Simulation summary

nitrided SiO2 on Si(001), Si dangling bond (backed by three Si, a model of the Pb1 centre) with added H near the interface, 0.6 Å into the Si from interface 2 by HSE06 (remark: one site in one model; a lower structure may be missing; this method missed its lab check) -> binding energy (positive if bound) relative to a free H atom (charge 0 before and after) 3.50 eV, binding energy (positive if bound) relative to a free H atom (Fermi level at the VBM of Si) 3.50 eV, binding energy (positive if bound) relative to a free H atom (Fermi level at mid-gap of Si) 3.50 eV, binding energy (positive if bound) relative to a free H atom (Fermi level at the CBM of Si) 3.26 eV
α-AlF3 (R-3c), Co on Al's site by DD-RSH-CAM (remark: this method missed its lab check on levels) -> emission width at 300 K (hole capture at charge -1) 0.92 eV